crystal  symmetry  case  experiment  method  remark  result
WSTe  Pm  two-dimensional crystal, thickness of 2 layers  -  HSE06+D3  -  calculated lowest direct bandgap 1.744 eV
tetragonal sodium alanate  -  -  formation enthalpy -114 kJ/mol (298.15 K)  WC  doubtful: it includes the strain energy of another functional's geometry  heat of formation -0.20 eV atom⁻¹
Rb2Co2NiS4  Fmmm  (110) surface, 9.8 Å film  -  HSE12s  doubtful: it includes the strain energy of another functional's geometry  γ_surf 0.56 J/m2
Fe3Co6NiPd5  Cm  -  -  MACE-MPA-0 (machine-learned potential)  -  Voigt–Reuss–Hill shear modulus 70.78 GPa; Hill-averaged Young's modulus 186.0 GPa; highest zone-center phonon frequency of the computed cell 228.6 1/cm; ν_VRH 0.314; isotropic aggregate VP 5.238 km s⁻¹; transverse wave speed cT in a polycrystalline solid 2.729 km s⁻¹